With ωB97M-V/SMD//B3LYP-D4 with no outer waters, we obtain for [Pb(NH3)(OH)(H2O)2]⁺ dissolved in water (distorted seesaw, singlet) a Wiberg bond order from Pb to ammonia of 0.39, a Wiberg bond order from Pb to hydroxide of 0.59 and a Wiberg bond order from Pb to water of 0.18.